First-principles data

compound & system & functional & remark & adsorption energy before reaction (negative if bound) [eV] & reaction energy (from the separated reactants to the separated products) [eV] & reaction energy (from the separated reactants to the adsorbed products, before desorption) [eV] & desorption energy of the gaseous product [eV] \\
\hline
(100) facet of HfF$_{4}$ & ligand transfer F* + TiCl4 → Cl* + TiFCl3, which hands Cl to a top Hf atom (originally bonded to 6 F), 1.52 nm² cell & RPBE//r2SCAN+rVV10 & not checked against measurements & 0.70 & 0.11 & 0.93 & -0.82 \\